Computed values

## SiC [P63mc], B on C's site at the C core of the basal 30° Shockley partial, 4H polytype, Burgers vector 1/3⟨1-100⟩, line along ⟨11-20⟩, glide plane (0001), core structure: glide set, with its core atoms paired along the line, one defect per 12.3 Å of line
r2SCAN results
remark: this method missed its lab check in Si
defect–dislocation binding energy at E<sub>F</sub> = E<sub>V</sub> + 0.44 eV, positive for attraction: 1.37 eV
defect–dislocation binding energy at E<sub>F</sub> = E<sub>V</sub> + 1.85 eV, positive for attraction: 0.89 eV

## BN [F-43m], interstitial H, neutral, 1 unpaired electron, 1e20 defects/cm³, 300 K, relaxation-time approximation
HSE06 (partly with r2SCAN force constants) + T-matrix and Boltzmann transport results
remark: the same calculation in r2SCAN missed its lab check; leaves out scattering by the defect's spin or reorientation; from a small supercell, whose images affect the defect strongly
frequency below which phonons carry 50% of the heat: 7.5 THz
phonon mean free path at 50% cumulative thermal conductivity: 460 nm

## carbon-doped oxide (SiCOH) with one CH3 for every three Si (amorphous Si<sub>30</sub>C<sub>10</sub>O<sub>55</sub>H<sub>30</sub> model), one Cl2 molecule, at one cell's bottleneck, centred 1.67 Å from the nearest atom of the undisturbed glass, closest contact Cl to H 2.56 Å, at the transition state
r2SCAN+rVV10 results
remark: the glass is a bond-switching model; the top is approximate, as no saddle converged
highest harmonic normal-mode frequency of the gas species with the glass network fixed: 540 cm-1
2nd highest harmonic vibrational wavenumber of the guest in the rigid glass: 130 cm-1
3rd highest harmonic frequency from the guest-only partial Hessian: 110 cm-1
4th largest harmonic wavenumber of the guest species with the host immobilized: 80 cm-1
5th largest harmonic wavenumber of the guest species with the host immobilized: 50 cm-1

## first transition state in the aqueous cleavage of the Si-N bond of SiF3-N(SiH3)2 (a cluster model of silicon nitride) by acid hydrolysis with H3O⁺, 3 further explicit waters, etchant at 1 mol/L, associative path; at this point: Si-O forms
ωB97M-V/SMD//B3LYP-D4 results
Si(central)–N(leaving) Wiberg index: 0.82
intrinsic atomic orbital partial charge on the central silicon atom: 2.03 e
IAO charge q(N) of the leaving atom: -1.35 e
Wiberg bond order of the Si–O bond being formed: 0.13